Formula  Space group  System  Method  Remark  Result
rhombohedral PdNi₃  #166  (112̄0) surface, d_slab = 6.4 Å  LDA  -  density of states within about 0.2 eV of the Fermi level 1.807 states/eV per atom; spin polarisation near the Fermi level -75.90 %; largest spin moment on one atom 0.809 μB
Mo4InGeC2  P-6m2  N substituting for C, 1 in 8  r2SCAN  -  density of states within about 0.4 eV of the Fermi level 0.573 states/eV per atom
rhombohedral KRhSe₂  #160  rhodium-site manganese (MnRh), dopant: Mn, 25%  PBEsol  doubtful: the moment doesn't fit the electron count, so bands are partly filled on this k-mesh  net spin moment of the cell 3.625 μB; largest spin moment on one atom 3.576 μB
tetragonal NbRh  #123  niobium-site indium (InNb), dopant: In, 25%  PBEsol+DMFT  -  largest lasting moment of a d shell in the paramagnet 0.127 μB; largest instantaneous moment of a d shell 1.731 μB
monoclinic Mg₅RhCu  #12  -  PBEsol  -  density of states within about 0.4 eV of the Fermi level 0.408 states/eV per atom
tetragonal Y₂SiSe  #123  neutral boron interstitial defect (Bᵢ), supercell of 32 atoms  PBEsol  -  largest shift of a host atom 0.296 Å
Cu2ZnSiS3Se  Cm  Cd substituting for Cu, 1 in 8  HSE06  -  computed widest gap near the Fermi level 1.952 eV; computed gap between filled and empty levels 0.000 eV
Mo3WS6  Pm  -  r2SCAN  -  density 6.597 g/cm³; mean distance to the nearest neighbour 2.387 Å; lattice constant a 6.157 Å; lattice constant b 3.219 Å; lattice constant c 8.645 Å; β of the conventional cell 102.7 °
triclinic ZnCdN₁₂  #1  -  HSE06  -  computed band gap 4.53 eV
rhombohedral VGaO₂  #166  (112̄0) surface, d_slab = 4.1 Å  r2SCAN+rVV10  -  density of states within about 0.2 eV of the Fermi level 0.396 states/eV per atom
InSc3O6  Cm  Zn substituting for Sc (site 1 of 3), 16.7% Zn  r2SCAN  -  net spin moment of the cell 1 μB; largest spin moment on one atom 0.215 μB
triclinic CaScMg₄Cu₄  #2  -  BEEF-vdW  -  volume 20.6 Å³ per atom
monoclinic Pt₂Se₃Te  #6  2D form, 1L nanosheet  HSE12s  doubtful: this k-mesh is coarse for a metal  ionization energy 5.42 eV
In3GaSe3S  -  Zn substituting for Ga (next to 1 In, 1 S and 2 Se) in a sheet, 1 in 4  r2SCAN  -  ionization energy 5.98 eV
FrZnBi  -  thin film exposing the (112̄0) face, ≈9 Å thick, Bi → P substitution at the outermost Bi sites  r2SCAN  -  ionization energy 3.20 eV
hexagonal MoRu₃  #194  -  HSE06  -  formation energy -0.07 eV per atom
CaNiPt3O8  R-3m  neutral Ni-on-Pt antisite, 26-atom cell  PBEsol+DMFT  -  largest lasting moment of a d shell in the paramagnet 1.895 μB; largest instantaneous moment of a d shell 1.923 μB
orthorhombic K₂PbO₃ (potassium metaplumbate)  #36  lead-site scandium (ScPb), sublattice concentration 1/6  r2SCAN+rVV10  -  net spin moment of the cell 1 μB; largest spin moment on one atom 0.723 μB
FeCr2Se4  C2/m  (010) surface, 7.2 Å film  PBEsol  -  density of states within about 0.2 eV of the Fermi level 0.539 states/eV per atom; spin polarisation near the Fermi level 40.51 %; largest spin moment on one atom 2.654 μB
tetragonal Co₂HfSi₂  #139  cobalt-site platinum (PtCo), sublattice concentration 1/10  vdW-DF2  -  density of states within about 0.4 eV of the Fermi level 0.628 states/eV per atom
Si3Ge2Sn  I-4m2  -  HSE06  -  computed band gap 0.70 eV
tetragonal La₂Y₄Sn₃O₂  #139  neutral yttrium antisite on the tin site (YSn) (9-fold site), supercell size: 33 atoms, reference: pure elements  PBEsol  -  formation energy 3.58 eV
cubic ZrNbAl₄  #216  -  OFR2  -  density of states within about 0.4 eV of the Fermi level 0.417 states/eV per atom
Rb2LaOsO6  Fm-3m  Sc substituting for La, 1 in 4  r2SCAN+SOC  -  density of states within about 0.4 eV of the Fermi level 0.416 states/eV per atom
orthorhombic SrAgAl₂Si  #44  (100) surface, d_slab = 4.2 Å  PBEsol  -  density of states within about 0.2 eV of the Fermi level 0.470 states/eV per atom
monoclinic Bi₄As₄Se₈TeS₃  #6  -  rev-vdW-DF2  -  computed band gap 0.20 eV
tetragonal Ba₂Ag₃In₄Ga  #115  neutral vacant barium site (VBa), supercell size: 30 atoms, reference: pure elements  PET-MAD-S 1.6 (machine-learned potential)  -  formation energy 3.53 eV
tetragonal La₂Cr₂CSi₂  #139  neutral vacant lanthanum site (VLa), supercell of 35 atoms  HSE06  -  density of states within about 0.4 eV of the Fermi level 0.326 states/eV per atom
In7PbO12  P-1  far pair  vdW-DF2  doubtful: it includes the strain energy of another functional's geometry  interaction energy of the pair (negative for attraction) -0.042 eV
WRuB4  P-6m2  (11-20) surface, 5.8 Å film  r2SCAN  -  surface energy 3.17 J/m²
α-MoB2  P6/mmm  Sc substituting for Mo, 1 in 8  r2SCAN  -  lattice constant a 3.032 Å; lattice constant c 3.318 Å; mean distance from the doped site to its 12 nearest neighbours 2.420 Å; change in volume per atom 0.864 %
tetragonal Fe₄Ni₅  #139  (100) surface, d_slab = 7.5 Å  HSE06  -  magnetic moment 1.84 μB per atom